At the DFT-r2SCAN level, BaNi2P4 in Immm shows an average net Bader charge per Ba atom of 1.38 e, an average net Bader charge per Ni atom of 0.03 e and an average net Bader charge per P atom of -0.36 e.
At the DFT-r2SCAN level, Co5Ga2V in I4/mmm shows an abs(C_Q) for Ga of 14.7 MHz and a highest Ga NQR frequency of 7.36 MHz.
According to DFT-r2SCAN, BaIrMg2 in Cmcm has a small-sphere absorption in water over the 400–700 nm range of 20 μm²/μm³ and a small-sphere absorption in water over the 700–1350 nm range of 6.7 μm²/μm³.
At the r2SCAN+rVV10 level, C18H13Br3N2O in P-1 shows a V/N of 11.4 Å3/atom.
According to DFT-r2SCAN, MgNb2Rh2 in P4/mbm has a shortest Nb–Rh distance of 2.65 Å and a closest Mg–Mg contact distance of 2.94 Å.
At the r2SCAN+rVV10 level, C11H10Cl2N4OZn in Fdd2 shows an energy above the convex hull of 191 meV atom⁻¹, a cohesion energy of 4.90 eV per atom and a crystal density of 1.68 g/cc.
At the r2SCAN+rVV10 level, ordered Sr0.5Ca0.5P in P-62m shows an energy separation between the two highest valence bands of 0.00 eV.
According to DFT-r2SCAN, Fe2RuTa in P4mm has a computed bandgap energy of 0.00 eV.